First-principles data

| formula | space group | case | method | remark | Δρ⊥/ρ0 (orbital, averaged over three axes, Bλ = 100 T·nm) [%] | Δρ⊥/ρ0 (orbital, averaged over three axes, Bλ = 1000 T·nm) [%] | orbital Δρ/ρ (B ∥ I, three-axis average, Bℓ = 100 T nm) [%] | orbital Δρ/ρ (B ∥ I, three-axis average, Bℓ = 1000 T nm) [%] |
|---|---|---|---|---|---|---|---|---|
| SrPt5 | P6/mmm | r2SCAN structure | r²SCAN+SOC + Boltzmann transport with a constant mean free path | not checked against measurements | 1.7 | 48 | 0.55 | 10 |
| HfAuGa | P-6m2 | r2SCAN structure | LAK + Boltzmann transport with a constant mean free path | not checked against measurements | 0.80 | 43 | 0.32 | 12 |
| C15 LaOs2 | Fd-3m | r2SCAN structure | HSE06 + Boltzmann transport with a constant mean free path | not checked against measurements | 1.3 | 28 | 0.71 | 18 |
| Pd13Tl9 | P-3m1 | r2SCAN structure | r²SCAN + Boltzmann transport with a constant mean free path | not checked against measurements | 7.5 | 110 | 4.1 | 41 |
| Bi₂Rh | P1̄, no. 2 | relaxed using the r2SCAN functional, a the shortest axis and c the longest | r²SCAN+SOC + Boltzmann transport with a constant mean free path | not checked against measurements; without dispersion, so weakly bound layers or chains may lie too far apart | 2.9 | 96 | 1.3 | 23 |
| ilmenite-type BiAgO₃ | - | r2SCAN-optimized geometry | r²SCAN+SOC + Boltzmann transport with a constant mean free path | not checked against measurements; its Fermi surface is small, so slight doping could change this greatly | 0.90 | 43 | 0.34 | 10 |
| Ga₂Au | Fm3̄m, no. 225 | r2SCAN-optimized geometry | LAK + Boltzmann transport with a constant mean free path | not checked against measurements | 0.95 | 24 | 0.84 | 20 |
| Ga₃Pd₅ | Pbam, no. 55 | geometry optimized at the r²SCAN level, axis convention c < a < b | r²SCAN + Boltzmann transport with a constant mean free path | not checked against measurements | 2.4 | 51 | 1.5 | 23 |